First-principles data

Al3 Ca1 Sr2 (P4/mmm, #123) by DFT (r2SCAN) => atomic volume 29.0 Å^3/atom
Hf2TiPt9 (P-3m1), -2.25% biaxial strain in the (0001) plane by DFT (PBEsol) => atomic volume 15.1 Å^3/atom
Au1 Ge2 Pd1 Sr1 (F222, #22) by DFT (PBEsol) => atomic volume 20.1 Å^3/atom
AlBNP (Pmm2) by hybrid DFT (HSE06) => atomic volume 11.0 Å^3/atom